{"compound": "amorphous InGaZnO4", "system": "O atom (bonded to 1 In, 1 Ga and 2 Zn; 3.32 Å from the defect) at an O vacancy (charge 0; the missing O was bonded to 3 In and 1 Ga; nearest metals Ga at 1.4 Å, In at 1.9 Å, In at 2.2 Å, In at 2.6 Å and Ga at 3.4 Å)", "method": "r²SCAN", "remark": "such values missed their lab check; a learned potential made the glass", "quadrupole coupling C_Q of ¹⁷O [MHz]": -2.83, "field-gradient asymmetry η": 0.78}